According to DFT (r2SCAN), RbAuBr4(0 0 1) (P2_1/c, no. 14) (t_film = 8.7 Å) has a γ_surf of 0.09 J m⁻². At the EAM (force field) level, Co3PdNi3(1 0 0) (I4mm, no. 107) (t_film = 6.3 Å) shows a γ_surf of 2.06 J m⁻².